Simulation summary

crystal  space group  functional  remark  highest phonon wavenumber at q = 0 (without LO–TO splitting) [cm-1]
cubic BaFeO3  #221  HSE06  without LO-TO splitting  449
cubic NbRu2  #227  PBEsol  without LO-TO splitting  305